DFT results

When the (110) surface of zinc blende (F-43m) ZnO (chemical potential of water -1.0 eV, referenced to the energy of a free H2O molecule at 0 K, lowest-energy termination identified) is calculated with r²SCAN+rVV10 (remark: not checked against measurements), the surface water coverage is 10.3 H2O per nm².